Calculated properties

With HSE06 on r2SCAN geometries, we obtain for a Ga atom (bonded to 4 O; 3.62 Å from the defect) at an O vacancy (charge +2; the missing O was bonded to 2 Ga and 1 Zn; nearest metals Ga at 2.7 Å, Ga at 3.2 Å, Ga at 3.3 Å, Zn at 3.4 Å and Ga at 3.5 Å) in Ga-Zn-O in the amorphous phase (Ga:Zn at. ratio 1:1) (remark: such values missed their lab check; a learned potential made the glass; includes a lasting rearrangement of the glass) a nuclear quadrupole coupling constant C_Q of ⁷¹Ga of -20.0 MHz. Calculations on a Ga atom (bonded to 4 O; 3.16 Å from the defect) at interstitial H (charge -1; as H on metal; nearest metals In at 1.8 Å, Ga at 1.9 Å, Ga at 2.7 Å, Ga at 3.2 Å and In at 3.2 Å) in amorphous In-Ga-Zn oxide (In:Ga:Zn = 2:1:1) with LAK on r2SCAN geometries (remark: such values missed their lab check; a learned potential made the glass; the structure isn't a minimum in HSE06; usually not the lowest form at this charge; includes a lasting rearrangement of the glass; the sign means little, as η is near 1) yield a nuclear quadrupole coupling constant C_Q of ⁷¹Ga of -15.0 MHz. With LAK on r2SCAN geometries, we obtain for a Ga atom (bonded to 4 O at 1.81 to 1.87 Å) in amorphous In-Ga oxide (In:Ga = 1:2) (defect-free, quenched sample 4) (remark: such values missed their lab check; a learned potential made the glass) a nuclear quadrupole coupling constant C_Q of ⁷¹Ga of 18.8 MHz. With r2SCAN, we obtain for a Ga atom (bonded to 4 O; to 5 O without the defect; 3.80 Å from the defect) at interstitial H (charge -1; as a hydroxyl; nearest metals In at 2.4 Å, In at 2.5 Å, In at 2.5 Å, In at 2.6 Å and Ga at 3.0 Å) in In-Ga-O in the amorphous phase (In:Ga at. ratio 2:1) (remark: such values missed their lab check; a learned potential made the glass; metals trap two of the electrons, and in HSE06 such forms are almost never as stable as charge +1; includes a lasting rearrangement of the glass; the sign means little, as η is near 1) a nuclear quadrupole coupling constant C_Q of ⁷¹Ga of 17.6 MHz and an asymmetry η_Q of the quadrupole coupling tensor of 0.90. Calculations on a Ga atom (bonded to 6 O; 2.41 Å from the defect) at interstitial H (charge -1; as a hydroxyl; nearest metals Ga at 2.4 Å, In at 2.6 Å, In at 2.7 Å, In at 2.8 Å and In at 2.9 Å) in In-Ga-O in the amorphous phase (In:Ga at. ratio 3:1) with LAK on r2SCAN geometries (remark: such values missed their lab check; a learned potential made the glass; metals trap two of the electrons, and in HSE06 such forms are almost never as stable as charge +1; includes a lasting rearrangement of the glass) yield a nuclear quadrupole coupling constant C_Q of ⁷¹Ga of 20.3 MHz. With r2SCAN, we obtain for a Ga atom (bonded to 4 O; 3.84 Å from the defect) at an O vacancy (charge 0; the missing O was bonded to 2 Ga and 1 Zn; nearest metals Zn at 1.3 Å, Ga at 1.5 Å, Ga at 2.9 Å, Ga at 3.2 Å and Ga at 3.3 Å) in amorphous In-Ga-Zn oxide (In:Ga:Zn = 1:4:1) (remark: such values missed their lab check; a learned potential made the glass; the sign means little, as η is near 1) a nuclear quadrupole coupling constant C_Q of ⁷¹Ga of 12.0 MHz and an asymmetry η_Q of the quadrupole coupling tensor of 0.98. With LAK on r2SCAN geometries, we obtain for a Ga atom (bonded to 5 O; 3.70 Å from the defect) at an O vacancy holding one H (charge -1; as H on metal; the missing O was bonded to 3 Ga and 1 Zn; nearest metals Ga at 1.6 Å, Ga at 1.7 Å, Ga at 2.3 Å, Zn at 2.6 Å and Ga at 3.4 Å) in Ga-Zn-O in the amorphous phase (Ga:Zn at. ratio 5:1) (remark: such values missed their lab check; a learned potential made the glass; metals trap two of the electrons) a nuclear quadrupole coupling constant C_Q of ⁷¹Ga of 20.7 MHz. Calculations on a Ga atom (bonded to 4 O; 3.07 Å from the defect) at interstitial H (charge -1; as a hydroxyl; nearest metals Zn at 2.4 Å, Ga at 2.4 Å, Zn at 2.4 Å, Zn at 2.7 Å and Ga at 3.1 Å) in amorphous indium gallium zinc oxide with an atomic ratio of In:Ga:Zn = 2:1:3 with LAK on r2SCAN geometries (remark: such values missed their lab check; a learned potential made the glass; it may ionize in a larger cell; metals trap two of the electrons, and in HSE06 such forms are almost never as stable as charge +1) yield a nuclear quadrupole coupling constant C_Q of ⁷¹Ga of 12.2 MHz. With LAK on r2SCAN geometries, we obtain for a Ga atom (bonded to 4 O at 1.81 to 1.96 Å) (the lower in coupling of 2 such) in Ga-Zn-O in the amorphous phase (Ga:Zn at. ratio 2:1) (quenched sample no. 4, free of defects) (remark: such values missed their lab check; a learned potential made the glass) a nuclear quadrupole coupling constant C_Q of ⁷¹Ga of 19.7 MHz. Calculations on a Ga atom (bonded to 5 O; 2.81 Å from the defect) at an O vacancy holding one H (charge -1; as H on metal; the missing O was bonded to 4 Ga; nearest metals Ga at 1.4 Å, Ga at 1.8 Å, Ga at 2.3 Å, Ga at 2.5 Å and Ga at 3.3 Å) in amorphous In-Ga oxide (In:Ga = 1:5) with HSE06 on r2SCAN geometries (remark: such values missed their lab check; a learned potential made the glass; it may ionize in a larger cell; metals trap two of the electrons, and in HSE06 such forms are almost never as stable as charge +1; the sign means little, as η is near 1) yield a nuclear quadrupole coupling constant C_Q of ⁷¹Ga of -28.5 MHz. Calculations on a Ga atom (with a share of the trapped electrons; neighbours O at 1.90, 1.92 and 1.98 Å; nearest metal In at 2.69 Å; 2.34 Å from the defect) at interstitial H (charge -1; as a hydroxyl; nearest metals Ga at 2.3 Å, In at 2.5 Å, Ga at 2.5 Å, In at 2.6 Å and In at 2.9 Å) in amorphous indium gallium zinc oxide with an atomic ratio of In:Ga:Zn = 3:2:1 with r2SCAN (remark: such values missed their lab check; a learned potential made the glass; metals trap two of the electrons, and in HSE06 such forms are almost never as stable as charge +1; includes a lasting rearrangement of the glass; the sign means little, as η is near 1) yield a nuclear quadrupole coupling constant C_Q of ⁷¹Ga of 23.1 MHz and an asymmetry η_Q of the quadrupole coupling tensor of 0.92. With r2SCAN, we obtain for a Ga atom (bonded to 4 O; 3.94 Å from the defect) at an O vacancy (charge +2; the missing O was bonded to 2 In and 1 Zn; nearest metals In at 2.2 Å, In at 2.3 Å, Zn at 2.5 Å, Zn at 2.9 Å and Ga at 3.5 Å) in amorphous indium gallium zinc oxide with an atomic ratio of In:Ga:Zn = 2:1:2 (remark: such values missed their lab check; a learned potential made the glass) a nuclear quadrupole coupling constant C_Q of ⁷¹Ga of -17.6 MHz and an asymmetry η_Q of the quadrupole coupling tensor of 0.27. Calculations on a Ga atom (bonded to 4 O; 3.92 Å from the defect) at an O vacancy (charge 0; the missing O was bonded to 2 Ga and 2 Zn; nearest metals Ga at 1.5 Å, Zn at 1.6 Å, Zn at 2.3 Å, Ga at 2.7 Å and Ga at 3.5 Å) in amorphous In-Ga-Zn oxide (In:Ga:Zn = 1:3:6) with HSE06 on r2SCAN geometries (remark: such values missed their lab check; a learned potential made the glass) yield a nuclear quadrupole coupling constant C_Q of ⁷¹Ga of 20.8 MHz. With r2SCAN, we obtain for a Ga atom (bonded to 4 O; to 5 O without the defect; 2.29 Å from the defect) at an O vacancy with one H 3.8 Å away (charge -1; as H on metal; the missing O was bonded to 2 Ga and 1 Zn; the metals nearest to the vacant site are Zn at 1.7 Å, Ga at 1.8 Å, Zn at 2.1 Å, Zn at 2.4 Å and Zn at 2.8 Å) in Ga-Zn-O in the amorphous phase (Ga:Zn at. ratio 1:2) (remark: such values missed their lab check; a learned potential made the glass; metals trap two of the electrons, and in HSE06 such forms are almost never as stable as charge +1) a nuclear quadrupole coupling constant C_Q of ⁷¹Ga of 10.0 MHz and an asymmetry η_Q of the quadrupole coupling tensor of 0.54. With HSE06 on r2SCAN geometries, we obtain for a Ga atom (bonded to 5 O; to 6 O without the defect; 3.99 Å from the defect) at an O vacancy holding one H (charge -1; as H on metal; the missing O was bonded to 4 In; nearest metals In at 2.0 Å, In at 2.1 Å, In at 2.3 Å, In at 2.4 Å and In at 3.8 Å) in amorphous In-Ga oxide (In:Ga = 1:1) (remark: such values missed their lab check; a learned potential made the glass; it may ionize in a larger cell; metals trap two of the electrons, and in HSE06 such forms are almost never as stable as charge +1) a nuclear quadrupole coupling constant C_Q of ⁷¹Ga of 29.8 MHz. Calculations on a Ga atom (bonded to 5 O and 1 H; to 6 O without the defect; 2.16 Å from the defect) at an O vacancy holding one H (charge +1; as H on metal; the missing O was bonded to 2 In and 2 Ga; nearest metals Ga at 1.9 Å, Ga at 2.2 Å, In at 2.4 Å, In at 2.4 Å and Zn at 3.5 Å) in amorphous indium gallium zinc oxide with an atomic ratio of In:Ga:Zn = 2:3:1 with HSE06 on r2SCAN geometries (remark: such values missed their lab check; a learned potential made the glass) yield a nuclear quadrupole coupling constant C_Q of ⁷¹Ga of 17.1 MHz. Calculations on a Ga atom (bonded to 4 O at 1.81 to 1.90 Å) in Ga2O3 in the amorphous phase (quenched sample no. 6, free of defects) with LAK on r2SCAN geometries (remark: such values missed their lab check; a learned potential made the glass) yield a nuclear quadrupole coupling constant C_Q of ⁷¹Ga of -22.0 MHz.